| Formula | Space group | Case | Method | Result |
|---|---|---|---|---|
| MoCs2OCl5 | I4mm, no. 107 | (100) slab, 3.6 Å thick layer | DFT-HSE06 | mean distance to the nearest neighbour 2.488 Å; distance between the film's outermost nuclei 3.385 Å; shortest distance between two atoms 1.660 Å |
| Ag2Ca3 | P4/mbm, no. 127 | (100) slab, 16.0 Å thick layer | DFT-HSE06 | work function 2.88 eV |
| Pt6VTi | P4/mmm, no. 123 | - | DFT-r2SCAN | calculated band gap 0.00 eV |
| RhBiBr6 | C2, no. 5 | - | HISS | calculated band gap 2.90 eV |